## near-interface Ga vacancy, Al2O3 on (0001) GaN, interface 1 (Al2O3 on Ga-polar GaN(0001)), 0.8 Å into the GaN
DFT-HSE06 results
remark: one site in one model; the defect moves or rebonds away from this site; includes a wider rearrangement of the stack; this method missed its lab check
energy of the +4/+3 transition level relative to the valence-band edge of GaN: 0.22 eV
energy of the +3/+2 transition level relative to the valence-band edge of GaN: 1.57 eV
energy of the +2/-1 transition level relative to the valence-band edge of GaN: 1.67 eV
energy of the +2/-2 transition level relative to the valence-band edge of GaN: 1.67 eV

## S on N's site near the interface of SiO2 on the polar faces of GaN, 3.9 Å into the GaN from interface 1, the Ga face, (0001), of GaN against SiO2
TASK results
remark: one site in one model; the same calculation in HSE06 missed its lab check
energy of the +1/-1 transition level relative to the valence-band edge of GaN: 2.86 eV

## V_O–H complex near the Al2SiO5/GaN(0001) interface, 1.1 Å into amorphous Al2SiO5 from interface 2 (N face, (000-1), of GaN)
HISS results
remark: one site in one model; the passivant doesn't stay bonded at the defect; includes a wider rearrangement of the stack; its depth differs with its charge; the same calculation in HSE06 missed its lab check
energy of the +3/+1 transition level relative to the valence-band edge of GaN: 2.89 eV

## Si dangling bond with three N back-bonds where Sb replaces the Si, near the Si3N4/GaN interface on the polar faces, 1.0 Å into amorphous Si3N4 from interface 2 (N face, (000-1), of GaN)
DFT-r2SCAN results
remark: one site in one model; one charge is only metastable; the same calculation in HSE06 missed its lab check
energy of the 0/-1 transition level relative to the valence-band edge of GaN: 3.60 eV
energy of the 0/-2 transition level relative to the valence-band edge of GaN: 3.55 eV
energy of the -1/-2 transition level relative to the valence-band edge of GaN: 3.50 eV

## Ga vacancy near the pseudomorphic Al0.25Ga0.75N/GaN(0001) interface, 4.2 Å into the Al0.25Ga0.75N from interface 1, the Ga face, (0001), of GaN against Al0.25Ga0.75N
HISS results
remark: one site in one model; the same calculation in HSE06 missed its lab check
energy of the 0/-1 transition level relative to the valence-band edge of GaN: 1.69 eV
energy of the -1/-2 transition level relative to the valence-band edge of GaN: 2.20 eV
energy of the -2/-3 transition level relative to the valence-band edge of GaN: 2.67 eV

## HfO2/GaN(0001) interface with a nearby oxygen vacancy, 0.8 Å into amorphous HfO2 from interface 1 (Ga face, (0001), of GaN)
HISS results
remark: one site in one model; includes a wider rearrangement of the stack; a lower structure may be missing; the same calculation in HSE06 missed its lab check
energy of the +2/0 transition level relative to the valence-band edge of GaN: 2.43 eV

## Ga vacancy near the pseudomorphic Al0.5Ga0.5N/GaN(0001) interface, 1.0 Å inside Al0.5Ga0.5N, measured from interface 2 with the N-polar (000-1) face of GaN, bonded to 4 N
TASK results
remark: one site in one model; one charge is only metastable; a broken-symmetry spin state; the same calculation in HSE06 missed its lab check
energy of the +1/0 transition level relative to the valence-band edge of GaN: -0.08 eV